Formula & Space group & Case & Theory & Remark & Result \\
\hline
Sb$_{2}$Te$_{5}$ & - & neutral v$_{\mathrm{Te}}$ center (3-fold site) in a sheet, 35-atom simulation cell & HSE06 & doubtful & E$_{vac}$ − E$_{VBM}$ 4.95 eV \\
LaGeI & P$\bar{3}$m1 & neutral Ge$_{\mathrm{i}}$ center, 24-atom simulation cell & LDA & - & DOS within ~0.4 eV of E$_{F}$ 0.269 states/eV per atom \\
HgMnK$_{2}$Cl$_{6}$ & P$\bar{1}$ & - & PET-OMat-S (machine-learned potential) & not the ground state; without LO-TO splitting & highest Γ-point phonon frequency 236 cm-1 \\
CaRuGa2 & Pnma & (010) surface, 10.2 Å film & r²SCAN & - & nearest-neighbor distance averaged over all atoms 2.586 Å; film thickness (nucleus to nucleus) 9.318 Å; shortest nearest-neighbor distance 2.411 Å \\
Cr$_{2}$W$_{2}$CN$_{3}$ & P$\bar{6}$m2 & B$_{\mathrm{C}}$ center, on 1 of 4 sublattice sites & PET-OMAD-S (machine-learned potential) & - & substitution energy -0.11 eV \\
Mo$_{3}$TiS$_{5}$Se$_{3}$ & P3m1 & - & rev-vdW-DF2 & - & DOS within ~0.4 eV of E$_{F}$ 0.166 states/eV per atom \\
CuBaK$_{2}$N$_{6}$O$_{12}$ & Fmmm & neutral v$_{\mathrm{K}}$ center, 44-atom simulation cell & HSE06 & - & calculated HOMO-LUMO gap 0.000 eV; total magnetic moment per cell 3 μB; largest atomic spin magnetic moment 0.722 μB \\
Al$_{4}$Co$_{2}$TaTi & Pmm2 & - & GGA-PBEsol & - & lattice parameter a 2.886 Å; unit cell dimension b 4.316 Å; c lattice constant 8.933 Å; ρ 6.784 g/cc; nearest-neighbor distance averaged over all atoms 2.494 Å; average distance between Al and its 12 nearest neighbours 2.747 Å \\
InPd$_{2}$La$_{2}$ & P4/mbm & Ag$_{\mathrm{Pd}}$ center, on 1 of 12 sublattice sites & r2SCAN+SOC & - & DOS within ~0.4 eV of E$_{F}$ 0.634 states/eV per atom \\
(100) Au$_{3}$Pd$_{4}$Ta$_{2}$ surface & C2/m & 8.4-Å-thick slab & GGA-PBEsol & - & DOS within ~0.2 eV of E$_{F}$ 0.501 states/eV per atom \\
Zn$_{4}$Pd$_{5}$Ta & P4/mmm & neutral v$_{\mathrm{Ta}}$ center, 40-atom simulation cell & HSE06 & - & DOS within ~0.4 eV of E$_{F}$ 0.268 states/eV per atom \\
ordered Hf$_{1.25}$Zr$_{0.75}$S & Cm & - & PET-OMat-S (machine-learned potential) & - & polycrystalline shear wave velocity 2.600 km s⁻¹; Debye temperature from elastic constants 319.0 K \\
PdZn5 & Amm2 & (110) surface, 3.5 Å film & GGA-PBEsol & - & E$_{surf}$ 1.12 J m-2 \\
(001) Ru$_{6}$NbHf$_{5}$ surface & Immm & 20.3-Å-thick slab & GGA-PBEsol & - & DOS within ~0.2 eV of E$_{F}$ 0.446 states/eV per atom \\
(110) TaInBaO$_{5}$ surface & C2/c & 11.0-Å-thick slab & r2SCAN+D3(BJ)-ATM & - & calculated lowest direct bandgap 3.257 eV \\
Ti4Mo3 & - & (10-11) film, about 11 Å thick ({433} on the underlying cubic axes), with Ta for the outermost Ti & HSEsol & - & work function φ 3.45 eV \\
Pd$_{2}$Ir$_{19}$Hf$_{14}$Sc$_{14}$ & P$\bar{1}$ & intermediate pair & GGA-PBEsol & doubtful: the cells may differ in a second way, such as a distortion that only some of them made, so their differences needn't come from the stated change & pair interaction energy (negative = attractive) 0.044 eV \\
RuRh4 & C2/m & neutral Ru-on-Rh antisite, 30-atom cell & GGA-PBEsol & - & DOS within ~0.4 eV of E$_{F}$ 1.173 states/eV per atom \\
Cu$_{2}$Cr$_{2}$SbS$_{6}$ & C2/m & - & PBEsol+DMFT & - & calculated E$_{g}$ 0.00 eV \\
TaVB4 & P6/mmm & (11-20) surface, 4.6 Å film & r2SCAN+D3(BJ)-ATM+SOC & - & DOS within ~0.2 eV of E$_{F}$ 0.394 states/eV per atom \\
PtVHf$_{2}$Se$_{6}$Te$_{2}$ & Pm & - & mTASK & - & DOS within ~0.4 eV of E$_{F}$ 0.289 states/eV per atom; degree of spin polarisation around E$_{F}$ 45.35 %; largest atomic spin magnetic moment 2.052 μB \\
(11$\bar{2}$0) Ga$_{2}$IrBa surface & R$\bar{3}$m & 12.8-Å-thick slab & LDA & - & DOS within ~0.2 eV of E$_{F}$ 0.650 states/eV per atom \\
Ta$_{3}$Hf$_{2}$ & - & (001)-oriented slab, around 9 Å thick, {433} surface in the parent cubic setting, substitutional Zr on the outermost Hf sites & r²SCAN & - & work function φ 3.27 eV \\
InTi$_{4}$MgN$_{2}$ & P$\bar{6}$m2 & F$_{\mathrm{N}}$ center, on 1 of 8 sublattice sites & PBEsol+DMFT & - & largest screened d-shell local moment in the paramagnetic phase 0.199 μB; largest unscreened (instantaneous) d-shell local moment 1.633 μB \\
Zn$_{4}$Hg$_{2}$SeTe$_{5}$ & P3m1 & neutral v$_{\mathrm{Te}}$ center (site 2 of 5), 48-atom host supercell, chemical potentials taken from the elemental phases & SevenNet-0 (machine-learned potential) & - & energy of formation 1.15 eV \\
iridium monoboride (IrB) & Cmcm & - & r²SCAN & - & volume per atom 11.5 Å³ per atom \\
Co2AgAl & P3m1 & (11-20) surface, 4.0 Å film & r2SCAN+rVV10 & - & calculated E$_{g}$ 0.00 eV \\
Co2In3 & P-3m1 & (10-10) surface, 11.3 Å film & GGA-PBEsol & - & DOS within ~0.2 eV of E$_{F}$ 1.042 states/eV per atom; degree of spin polarisation around E$_{F}$ -23.39 %; largest atomic spin magnetic moment 1.049 μB \\
ordered InSe$_{0.5}$S$_{0.5}$ & P$\bar{6}$m2 & P$_{\mathrm{Se}}$ center, with 25% phosphorus & rev-vdW-DF2 & doubtful & total magnetic moment per cell 0.100 μB; largest atomic spin magnetic moment 0.025 μB \\
WBa$_{2}$O$_{5}$ & Pnma & Co$_{\mathrm{W}}$ center, on 1 of 4 sublattice sites & GGA-PBEsol & - & total magnetic moment per cell 3 μB; largest atomic spin magnetic moment 1.502 μB \\
rock-salt MgSe & Fm-3m & P substituting for Mg, 1 in 16 & r2SCAN+SOC & - & total magnetic moment per cell 0.999 μB; largest atomic spin magnetic moment 0.349 μB; largest orbital moment magnitude on any atom 0.000 μB \\
Zn$_{4}$Pt$_{3}$Rh & P4/mmm & - & HSE06 & - & bulk elastic modulus 188 GPa \\